Simulation summary

| formula | symmetry | system | method | As s contribution to the DOS at the Fermi level of the freestanding layer [%] | relative As p orbital weight at the Fermi energy of a free-standing single layer [%] | S s contribution to the DOS at the Fermi level of the freestanding layer [%] | relative S p orbital weight at the Fermi energy of a free-standing single layer [%] | Sn s contribution to the DOS at the Fermi level of the freestanding layer [%] | relative Sn p orbital weight at the Fermi energy of a free-standing single layer [%] |
|---|---|---|---|---|---|---|---|---|---|
| AsSSn | P-3m1, no. 164 | orbitals: As S Sn | r2SCAN+rVV10 | 0.00 | 52 | 0.00 | 20 | 11 | 14 |